{"compound": "Ti4TaC5 (001) surface", "space_group": "I4/m, No. 87", "method": "r2SCAN", "surface energy σ [J/m2]": 1.71}
{"compound": "CrPt4Ga2", "space_group": "Pnma, No. 62", "method": "r2SCAN", "shear modulus μ [GPa]": 59, "modulus of elasticity in tension [GPa]": 162}